Q: What does DFT-r2SCAN give for Zr5TaRu4 (space group P4/mmm)?
A: The reflectance at a wavelength of 450 nm is 49 %, the reflectance at a wavelength of 550 nm is 52 %, the reflectance at a wavelength of 633 nm is 55 % and the reflectance at a wavelength of 650 nm is 56 %.

Task: estimate the r2SCAN+rVV10 result for Bi<sub>2</sub>Sc<sub>2</sub>Cs<sub>2</sub>S (space group I4/mmm).
Answer: heat of formation -1.17 eV per atom

Task: estimate the DFT-r2SCAN result for Al<sub>3</sub>IrY<sub>4</sub> (space group Pmm2).
Answer: heat of formation -0.58 eV per atom

Q: What does DFT-r2SCAN give for AgScSe2 (space group P-421m)?
A: The m* of holes parallel to the (001) plane is 0.47 m_0 and the c-axis hole mass m<sub>h</sub>,c is 0.60 m_0.